First-principles data

At the BEEF-vdW level, Pt7Ni4 [P-1] (remark: doubtful: it includes the strain energy of another functional's geometry) shows an energy of formation of -0.01 eV/atom. At the r2SCAN level, trigonal ordered Ba₀.₅Sr₀.₅SO₄ [P-3m1] shows a theoretical widest gap near the Fermi level of 5.638 eV and a theoretical gap between filled and empty levels of 5.638 eV. According to LDA, P substituting for As in Sc3AsS2 [P-3m1] (1 in 4) has a substitution energy of -0.40 eV. At the SOGGA level, a neutral native lanthanum interstitial in orthorhombic Co₁₀HfLa [Pmmm] (24-atom cell, from the pure elements) (remark: doubtful: it includes the strain energy of another functional's geometry) shows a defect formation energy of 2.58 eV. According to r²SCAN+rVV10, Mn4Rh4Co3IrSi4 [P-43m] has a net moment of 1.25 μB/atom. According to WC, a (100) slab of tetragonal MgK₂GeS₄ [I-42m] (3.8 Å film) (remark: doubtful: it includes the strain energy of another functional's geometry) has a surface energy of 0.33 J/m2. According to N12, the (101) surface of PtAu5Ag4 [P4/mmm] (11.3 Å film) has a work function of 4.35 eV. At the PBEsol level, chromium on a lattice site (site 1 of 2) in ST12 Ge (1 in 48) shows a substitution energy of 2.27 eV. At the r2SCAN level, monoclinic Ni₅Pt₂Fe₂ [C2/m] shows a lowest optical phonon at the zone centre (negative if imaginary) of 71.28 cm⁻¹. At the r2SCAN level, Nb substituting for Al in tau-MnAl [P4/mmm] (6.25% Nb) shows a density of states within about 0.4 eV of the Fermi level of 0.528 states/eV per atom, a spin polarisation near the Fermi level of -33.71 %, a net spin moment of the cell of 41.13 μB and a largest spin moment on one atom of 2.810 μB. At the HSE06 level, a neutral Si interstitial in Y2Ru3RhSi4 [P-4m2] (30-atom cell, from the pure elements) (remark: doubtful: it includes the strain energy of another functional's geometry) shows a defect formation energy of 2.53 eV. At the PBEsol level, a neutral lanthanum antisite on the strontium site in monoclinic Cu₉LaSr₂ [C2/m] (36-atom cell, from the pure elements) shows a defect formation energy of -0.39 eV. At the LDA level, a (10-11) slab of rhombohedral PdPt₂Ca₄ [R-3m] (8.3 Å film) shows a density of states within about 0.2 eV of the Fermi level of 0.485 states/eV per atom. According to PET-OMAD-S (machine-learned potential), CaRu4Sn6 [I-42m] has a lowest optical phonon at the zone centre (negative if imaginary) of 74.55 cm⁻¹. According to r2SCAN, a substitutional bromine impurity at the fluorine site in CsCl-type KF (1 in 16) has a substitution energy of 3.02 eV. At the HSE06 level, monoclinic ordered Sc₀.₁In₀.₃Ga₀.₂Al₀.₄N [C2] shows a density of 5.220 g/cm³, a mean distance to the nearest neighbour of 1.974 Å, a lattice constant a of 4.607 Å, a lattice constant b of 23.30 Å, a lattice constant c of 4.606 Å and a β of the conventional cell of 90.06 °. According to HSEsol, a (110) slab of tetragonal Ni₂Mn₃ [P4/mmm] (7.8 Å film) has a theoretical band gap of 0.00 eV. At the PBEsol level, a (101) slab of tetragonal AuNiBaP [P4/nmm] (3.7 Å film) shows an electron affinity of 4.21 eV. According to PBEsol, a substitutional iron impurity at the aluminum site in γ′-AlNi₃ [Pm-3m] (25% Fe) has a density of states within about 0.4 eV of the Fermi level of 0.872 states/eV per atom, a spin polarisation near the Fermi level of -27.39 %, a net spin moment of the cell of 6.952 μB and a largest spin moment on one atom of 2.837 μB. According to WC, NbWMo [C2/m] has a theoretical band gap of 0.00 eV. According to vdW-DF-cx, orthorhombic HfFe₂PbO₆ [Amm2] (remark: not the ground state; doubtful: it includes the strain energy of another functional's geometry) has an energy of formation of -1.81 eV/atom. At the HSE06 level, tetragonal Cu₂CoZr [I4/mmm] shows a density of states within about 0.4 eV of the Fermi level of 0.261 states/eV per atom. According to EV93, a (101) slab of tetragonal Al₂BaGe₂ [I4/mmm] (16.1 Å film) has a work function of 3.63 eV. At the PBEsol level, a (100) slab of tetragonal Ga₂In₂BAs₅ [I-4m2] (4.0 Å film) shows a surface energy of 0.49 J/m2.